We ran PBEsol on Cs3Ag2I (P4/mmm) and found that its computed band-gap energy is 0.2 eV.

We ran HSE06 on Ta3PtN (#221) and found that its atomic volume is 15 Å3/atom.

We ran SevenNet-0 (machine-learned potential) on TiSi5Mo2Ru4 (#139) and found that its isotropic shear modulus μ (Hill approximation) is 61.45 GPa, its Hill-averaged Young's modulus is 170.3 GPa, its largest normal-mode wavenumber at the simulation cell's Brillouin-zone center is 330.4 cm-1, its ΔH_mix relative to Ti3MoRu2 (P4/mmm) and Si3MoRu2 (P4/mmm) is -79.35 meV atom⁻¹, its Poisson's ratio (Voigt–Reuss–Hill average) is 0.385 and its longitudinal sound speed in the polycrystalline material is 6.348 km/s.

We ran MVS on Li2AlGaI8 (C2) (-0.75% uniaxial strain along [001]) and found that its computed direct band gap is 3.724 eV.

When Al4PAs2Sb (#160) is calculated with r²SCAN, the lowest ω_opt(Γ) (< 0 if imaginary) is 52.64 cm-1.

When NbNiPt (#15) is calculated with PET-MAD-S 1.6 (machine-learned potential), the lowest ω_opt(Γ) (< 0 if imaginary) is 95.84 cm-1.

We ran PET-MAD-S 1.6+D3(BJ) (machine-learned potential) on Rb2Na2HgP2 (#166) and found that its formation energy per atom is -0.4 eV atom⁻¹.

We ran HSE06 on ScHfO2 (#194) and found that its atomic volume is 11 Å3/atom.

We ran PBEsol on BaAl2As2 (R-3m) and found that its atomic volume is 26 Å3/atom.

When chalcopyrite silver indium ditelluride (-2.4% biaxial strain in the (100) plane) is calculated with r²SCAN, the computed direct band gap is 0.555 eV. Experiment gives unstrained AgInTe2 (I-42d) a smallest direct gap of 1.12 eV (300 K, absorption).

We ran r²SCAN on GePb5C2 (#25) and found that its crystal density is 8.957 g cm⁻³, its average nearest-neighbor distance is 2.538 angstrom, its unit-cell edge length a is 3.651 angstrom, its b-axis length is 3.666 angstrom, its unit-cell edge length c is 15.69 angstrom and its average first-shell bond length around the Pb site is 2.818 angstrom.

We ran SCAN+rVV10 on Rb2AsBr5 (#107) and found that its average electron effective mass is 0.63 mₑ.

When Cs2Na3LiSbAs (Pm) is calculated with PBEsol, the lowest ω_opt(Γ) (< 0 if imaginary) is 30.76 cm-1.

We ran WC on Sr2Mg2Pt2Si3Ge (#5) and found that its atomic volume is 20 Å3/atom.

We ran LAK on NaCl2F (#123) and found that its computed direct band gap is 2.243 eV.

When MoAgZn2 (P4/mmm) is calculated with r²SCAN, the unit-cell edge length a is 2.700 angstrom, the unit-cell edge length c is 8.210 angstrom, the crystal density is 9.284 g cm⁻³ and the average nearest-neighbor distance is 2.700 angstrom.